DFT results

* gaseous GaHBr, name: bromohydridogallium: ωB97M-V without VV10//ωB97X-D3(BJ) (remark: not checked against measurements) mean static electronic polarizability 8.60 Å³
* methyl-functionalized amorphous SiO2 (model of SiOCH) with 2.8 Si-CH3/nm² and 1.4 OH/nm², reaction O-H* + SiMe3(NEt2) → O-SiMe3* + HNEt2 (SiMe3(NEt2) = (diethylamino)trimethylsilane), 1.45 nm² surface unit cell, gas-phase pressure of 10 Pa: transition-state theory on rev-vdW-DF2//r2SCAN+rVV10 (remark: this method missed its lab check on sticking probabilities; one patch of a glass that a learned potential made; the slab may have a lower form) log10 of the net rate per site in s⁻¹, ignoring competing reactions (150 °C) -0.7, log10 of the net rate per site in s⁻¹, ignoring competing reactions (250 °C) -1.2, log10 of the net rate per site in s⁻¹, ignoring competing reactions (350 °C) -1.5, log10 of the net rate per site in s⁻¹, ignoring competing reactions (450 °C) -1.7
* a-In–Ga–Zn–O with cation ratio In:Ga:Zn = 3:1:1, H atom (neighbours In at 1.72 Å (which has 4 O), In at 2.18 Å (4 O); nearest O at 2.11 and 2.61 Å) at an O vacancy holding one H (charge 0; as H on metal; the missing O was bonded to 3 In and 1 Ga; nearest metals Ga at 1.6 Å, In at 2.3 Å, In at 2.5 Å, In at 3.6 Å and Ga at 3.8 Å): r²SCAN (remark: not checked against measurements; a learned potential made the glass; it may ionize in a larger cell; this form is never the stable one in HSE06) isotropic ¹H hyperfine coupling 92.4 MHz, principal ¹H hyperfine value (smallest in size) 90.4 MHz, principal ¹H hyperfine value (middle in size) 90.9 MHz, principal ¹H hyperfine value (largest in size) 95.7 MHz
* bare NiSi(010), in the setting Pnma, whose b is the shortest axis, surface Si atom (bonded to 4 Ni and Si; level with the surface's top heavy atom; one of 4 alike): r2SCAN ΔSCF on r2SCAN+rVV10 geometries (remark: its lab check passed, but had no case like this; the thin slab distorts; the surface is metastable, as it has a lower form) core-level Si 2p3/2 binding energy (from the Fermi level, calibrated to one measured line) 98.99 eV, core-level Si 2p3/2 binding-energy shift (relative to the substrate's own line) -0.58 eV, initial-state part of the Si 2p3/2 shift (relative to the substrate's own line) -0.18 eV, final-state (screening) part of the Si 2p3/2 shift (relative to the substrate's own line) -0.40 eV
* amorphous In-Ga-Zn oxide (In:Ga:Zn = 3:1:2), In atom (neighbours O at 2.08, 2.09, 2.18, 2.39 and 2.53 Å; nearest metal Zn at 3.24 Å; 1.98 Å from the defect) with the most spin in its sphere at an O vacancy (charge +1; the missing O was bonded to 3 In; nearest metals In at 2.0 Å, In at 2.0 Å, In at 2.2 Å, Ga at 3.5 Å and Zn at 3.7 Å): LAK on r2SCAN geometries (remark: not checked against measurements; a learned potential made the glass; the isotropic part lacks core polarization; this form is never the stable one in HSE06) isotropic ¹¹⁵In hyperfine coupling 1715 MHz, principal ¹¹⁵In hyperfine value (smallest in size) 1657 MHz, principal ¹¹⁵In hyperfine value (middle in size) 1658 MHz, principal ¹¹⁵In hyperfine value (largest in size) 1831 MHz
* Ag monomer at an A step (square microfacet) on Co(0001): transition-state theory on RPBE (remark: the same calculation in r2SCAN+rVV10 missed its lab check on barriers; only a scale, as the barrier is under 3 kT) rate per path of hopping along the step's foot (250 °C) 9.7e+10 s⁻¹, rate per path of hopping along the step's foot (400 °C) 1.9e+11 s⁻¹
* MoOCl2 on Si-terminated tetragonal MoSi2(112) with 12.1 preadsorbed O atoms per nm², lateral cell area: 1.24 nm²: RPBE//rev-vdW-DF2 (remark: the same calculation in rev-vdW-DF2 missed its lab check on clean surfaces; the surface itself rearranges; the layer rearranges into a higher form than its reference, and a lower one may exist; an adsorbed state may be short-lived; the layer has a lower arrangement that the search missed; may include a further rebuilding of the surface) adsorption energy (negative if bound) 0.52 eV, change in adsorption energy from the clean surface (positive if weaker) 3.10 eV
* F⁻ attack on a SiH2(OH)-GeH3 cluster representing SiGe with Si–Ge bond rupture in aqueous medium, 3 extra explicit H2O, [etchant] = 1 M, associative pathway: PBE0-D3(BJ)/SMD//B3LYP-D4 (remark: this method missed its lab check; the change with temperature is unreliable; rough, as its top isn't a saddle; ωB97M-V's barriers for Ge and SiGe are far above those from measured etch rates) log10 of the Eyring rate per bond in s⁻¹ (80 °C, 1 mol/L of etchant) 4.3
* amorphous In-Ga-Zn oxide (In:Ga:Zn = 2:2:1), Zn atom (bonded to 5 O; 2.47 Å from the defect) at interstitial H (charge -1; as a hydroxyl; nearest metals Zn at 2.5 Å, Ga at 2.5 Å, In at 2.8 Å, Zn at 2.8 Å and In at 3.0 Å): HSE06 on r2SCAN geometries (remark: such values missed their lab check; a learned potential made the glass; metals trap two of the electrons, and in HSE06 such forms are almost never as stable as charge +1) quadrupole coupling C_Q of ⁶⁷Zn 11.1 MHz
* Al7InN8 (Cm), W(Al) center, chemically ordered alloy, 4b site, 4 N neighbors, mean bond length 1.90 Å: r2SCAN with HSE06 band edges zero phonon line (hole capture at charge +1) 2.28 eV, relaxation energy (hole capture at charge +1) 0.74 eV, mean phonon energy (hole capture at charge +1) 83 meV, lower bound on the Huang Rhys factor (hole capture at charge +1) 9.0, classical barrier to nonradiative capture (hole capture at charge +1) 0.79 eV, emission width at 300 K (hole capture at charge +1) 0.61 eV
* gaseous SiMe3(SH)⁺, doublet, cation of: trimethyl(sulfanyl)silane: ωB97X-D3(BJ) shortest Si-C distance (center to ligand) 1.842 Å, longest Si-C distance (center to ligand) 1.849 Å, Si-S distance 2.309 Å, C-Si-C angle 116 degrees, smallest C-Si-S angle 101 degrees, largest C-Si-S angle 102 degrees
* the reaction CH3NH2* → CH3* + NH2* on Mo/N-terminated β-Mo2N(001): optB88-vdW//rev-vdW-DF2 (remark: the same calculation in rev-vdW-DF2 missed its lab check) activation barrier from the adsorbed reactant 2.12 eV, energy of the transition state relative to the gas-phase reactant 0.60 eV
* Ta (Im-3m), free-standing 3.98 nm thick (110) film, 17 atomic layers: PBEsol on rescaled r2SCAN geometries (remark: this method missed its lab check on elements' work functions) work function 4.83 eV
* NiAl (nickel monoaluminide) (Pm-3m), brittle cleavage parallel to the (100) crystallographic plane, for a stepped cleave in a cell measuring 2.86 by 5.72 Å: r2SCAN+rVV10 on r2SCAN geometries (remark: not checked against measurements; r2SCAN probably overstates the clean faces' magnetism) relaxed work of separation (both faces together, for the lowest structure found in r2SCAN) 5.55 J/m²
* atomic N/GaAs(110), clean surface, coverage of 0.74 nm⁻²: r2SCAN+rVV10 (remark: a bond of the surface opens) shortest bond from adsorbate N to surface Ga 1.89 Å, shortest bond from adsorbate N to surface As 1.84 Å
* breaking of the Si-O bond in a cluster model of SiO2, Si(OH)F2-OSiH3, on reaction with HF2⁻ in the aqueous phase, 1 further explicit water, etchant at 1 mol/L, associative path: r2SCAN-D4/SMD//B3LYP-D4 (remark: this method missed its lab check; the change with temperature is unreliable; with so few waters the separated reactants lie too high, so the etchant seems too reactive) log10 of the Eyring rate per bond in s⁻¹ (80 °C, 1 mol/L of etchant) 7.6
* Si32C16O48H32 model of organosilicate glass (SiCOH) in which one bridge in four is CH2, one CO2 molecule, lowest-energy solute site in one amorphous cell, centred 2.76 Å from the nearest atom of the solute-free host, minimum solute–host separation r(O–H) = 2.62 Å: r2SCAN+rVV10 (remark: not checked against measurements; the glass is a bond-switching model) solution energy (from the free gas, negative if bound) -0.48 eV, zero-point correction to the solution energy 0.02 eV
* 4H-silicon carbide (P63mc), W(Si) center, most stable configuration of each charge state: HSE06 (remark: not checked against measurements) change in formation energy at a hydrostatic volume change of -1.5% (charge +2, Fermi level at the valence band top) 120 meV, change in formation energy at a hydrostatic volume change of +1.5% (charge +2, Fermi level at the valence band top) -116 meV, change in formation energy at -2% biaxial strain in the (001) plane (charge +2, Fermi level at the valence band top) 524 meV, change in formation energy at +2% biaxial strain in the (001) plane (charge +2, Fermi level at the valence band top) -198 meV, change in formation energy at -1% strain under uniaxial stress along [100] in the most favourable orientation (charge +2, Fermi level at the valence band top) 206 meV, change in formation energy at +1% strain under uniaxial stress along [100] in the most favourable orientation (charge +2, Fermi level at the valence band top) -6 meV
* initial complex formed between SiH4 and GeH2 in the gas phase en route to the insertion product GeH3SiH3, S = 0: ωB97M-V//ωB97X-D3(BJ) (remark: not checked against measurements) enthalpy at 298 K relative to the separated reactants -31.3 kJ/mol
* Sc9Ni5Ge8 (Immm), r2SCAN structure, axes a < b < c: r2SCAN + spin-orbit coupling ballistic conductance per area (across the (111) plane) 0.391 ×10¹⁵ S/m²
* TiN(111), with a full layer of NH in the places of the next N, band of the skeletal bend at NH bonded to three Ti (mixed with the antisymmetric Ti-N stretch of NH bonded to three Ti; Ti-N stretch of NH bonded to three Ti; 21 modes per cell), 0.9 nm² cell: rev-vdW-DF2 (remark: such values missed their lab check in r2SCAN+rVV10; an idealized termination; less sure, as it couples to atoms that were held) harmonic wavenumber (intensity-weighted mean) 454 cm-1
* H-transfer step from adsorbed CH3CH(CH3)C(CH3)CH3 to the Ru(10-15) surface, CH3CH(CH3)C(CH3)CH3* → CH3C(CH3)C(CH3)CH3* + H*: optB88-vdW//rev-vdW-DF2 (remark: not checked against measurements) reaction energy (each species adsorbed separately) -0.71 eV
* beta-silicon nitride (P63/m), (P(Si) + V(N)) complex, charge +2, on the N site with 3 Si at 1.73 to 1.74 Å, atom: P with 3 N at 1.68 to 1.72 Å, part of the defect: HSE06 ΔSCF on r2SCAN geometries (remark: such values missed their lab check, which had only other elements) core-level P 2p binding-energy shift (relative to P on Si's site at charge +1) -1.01 eV
* amorphous gallium-zinc oxide (5:1 Ga:Zn), Ga atom (bonded to 4 O; 3.35 Å from the defect) at an O vacancy (charge 0; the missing O was bonded to 2 Ga and 1 Zn; nearest metals Ga at 1.6 Å, Ga at 1.8 Å, Zn at 2.5 Å, Ga at 3.0 Å and Ga at 3.3 Å): LAK on r2SCAN geometries (remark: such values missed their lab check; a learned potential made the glass) quadrupole coupling C_Q of ⁷¹Ga 25.0 MHz
* gas-phase reaction W(CF3)Cl5 → WCl5 + CF3: CCSD(T)//PBE0-D3(BJ) (remark: spin-orbit coupling is treated only roughly) bond dissociation enthalpy at 298 K 87.3 kJ/mol
* SiH3SiH2SiH2 adsorbed on the Si-terminated TiSi(210) surface (b < c < a): r2SCAN+rVV10//rev-vdW-DF2 (remark: the same calculation in rev-vdW-DF2 missed its lab check; an adsorbate has partly split) formation energy (against SiH4(g) and H2(g)) -2.34 eV
* gaseous Ga(vinyl)2, name: divinylgallium: ωB97X-D3(BJ) zero-point energy 2.270 eV
* gaseous Sn(SiH3)2, name: bis(silyl)tin: ωB97X-D3(BJ) Sn-Si distance (center to ligand) 2.589 Å, Si-Sn-Si angle 84 degrees
* Hf0.5Zr0.5O2 in the polar orthorhombic Pca2_1 structure with La replacing 3.12% and Al replacing 3.12% of the cations, charge-balanced by vacancies on 1.56% of the O sites, zero external stress, one Hf15Zr15LaAlO63 SQS supercell, one domain, index 1 for the long axis and 3 for the polar axis, pointing along P relative to fluorite: PBEsol (remark: not checked against measurements) piezoelectric constant d33 -3.1 pm/V, piezoelectric constant d31 -1.7 pm/V, piezoelectric constant d32 -3.1 pm/V, piezoelectric constant d15 -2.3 pm/V, piezoelectric constant d24 7.0 pm/V, piezoelectric constant d33,f of a clamped film (along c) -4.62 pm/V
* ZnO (zinc(II) oxide), (Si(Zn) + V(Zn)) complex, most stable configuration of each charge state: HSE06 (remark: its two charges lie on unlike sites or axes; not checked against measurements) transition level above valence band (+2/+1) 0.09 eV, pressure coefficient of the transition level's height above the valence band (+2/+1) -24 meV/GPa, pressure coefficient of the transition level's depth below the conduction band (+2/+1) 40 meV/GPa
* ZnTe (F-43m), slip by 1/6[11-2] on (111), in the glide set, beside an intrinsic fault, as in twinning: LDA on r2SCAN geometries (remark: not checked against measurements) unstable stacking fault energy (relaxed only along the normal, relative to the perfect crystal) 731 mJ/m², fault energy after the whole slip (relaxed only along the normal, relative to the perfect crystal) 24.9 mJ/m²
* clean (10-10)-oriented GaN surface, C atom (bonded to 2 H, O and C) of intact adsorbed EtOH, surface coverage 1.01 nm⁻²: r2SCAN on r2SCAN+rVV10 geometries (remark: at best metastable, as a reacted form is lower) Bader charge of C (ground state) 0.52 e, Bader charge of C (with the core hole, counting its charge) -0.59 e, adsorbate's gain of Bader electrons with the core hole (which overstates the charge transfer) 0.18